First-principles data

With PET-OMat-S (machine-learned potential), we obtain for Hf2VCN2 [P3m1, No. 156] an incompressibility of 240 GPa.